At the rev-vdW-DF2 level, a Pd substitutional on Pt in rhombohedral MgPt2Zn2Ga2 in R-3m (1 in 8) shows an electronic density of states near the Fermi level (within about 0.4 eV) of 0.270 states/eV per atom.
According to HISS, CsCl-type RhIn in Pm-3m has an electronic density of states near the Fermi level (within about 0.4 eV) of 0.379 states/eV per atom.
At the r2SCAN+D3(BJ) level, triclinic Nb7AlB6 in P-1 (close pair) shows an electronic density of states near the Fermi level (within about 0.4 eV) of 0.253 states/eV per atom.
At the r2SCAN meta-GGA level, a Pt substitutional on Pd in cubic SrPdSi in P213 (1 in 16) shows an electronic density of states near the Fermi level (within about 0.4 eV) of 0.283 states/eV per atom.
According to GGA-PBEsol, NaZr2AsTe2 in R-3m has an electronic density of states near the Fermi level (within about 0.4 eV) of 0.305 states/eV per atom.
At the r2SCAN+rVV10 level, tetragonal BaLaRu2Ge2 in P4mm shows an electronic density of states near the Fermi level (within about 0.4 eV) of 0.615 states/eV per atom.
According to r2SCAN meta-GGA, a Lu substitutional on Nb in A15 Nb3Ir (2.08% Lu) has an electronic density of states near the Fermi level (within about 0.4 eV) of 0.633 states/eV per atom.
According to SCAN, the neutral Au vacancy in cubic ScNi4Au in F-43m (24-atom cell) has an electronic density of states near the Fermi level (within about 0.4 eV) of 0.959 states/eV per atom.
According to r2SCAN meta-GGA, neutral P on the Pd site in hexagonal PdMoP2 in P63/mmc (32-atom cell) has an electronic density of states near the Fermi level (within about 0.4 eV) of 0.368 states/eV per atom.
At the r2SCAN meta-GGA level, the neutral N interstitial in tetragonal KCr4O8 in I4/m (26-atom cell) shows an electronic density of states near the Fermi level (within about 0.4 eV) of 0.291 states/eV per atom, a degree of spin polarisation around EF of 98.14 %, a net spin magnetisation per cell of 17 Bohr magnetons and a maximum local spin moment of 2.083 Bohr magnetons.
At the TM level, Nb substituting for Zr in Mg3Zr2 in R-3m (1 in 14) shows an electronic density of states near the Fermi level (within about 0.4 eV) of 0.799 states/eV per atom.
At the HSE06 hybrid DFT level, a neutral Se vacancy (next to 1 Ge, 2 In and 1 Sn) in SnGeIn4Se8 in R3m (28-atom cell) shows an electronic density of states near the Fermi level (within about 0.4 eV) of 0.228 states/eV per atom.
At the HSE06 hybrid DFT level, tetragonal Ti2CuSn in P4/mmm shows an electronic density of states near the Fermi level (within about 0.4 eV) of 0.697 states/eV per atom.
At the r2SCAN+rVV10 level, Heusler VRu2Ga shows an electronic density of states near the Fermi level (within about 0.4 eV) of 0.217 states/eV per atom.
According to r2SCAN meta-GGA, a Mn substitutional on W in D019 WIr3 in P63/mmc (16.7% Mn) has an electronic density of states near the Fermi level (within about 0.4 eV) of 0.502 states/eV per atom, a degree of spin polarisation around EF of 15.53 %, a net spin magnetisation per cell of 4.365 Bohr magnetons and a maximum local spin moment of 3.981 Bohr magnetons.
According to GGA-PBEsol, orthorhombic Zr3Ir2Cu in Cmmm (remark: doubtful: it relaxed to a cell whose proportions differ from the given one's by over 8%) has an electronic density of states near the Fermi level (within about 0.4 eV) of 0.697 states/eV per atom.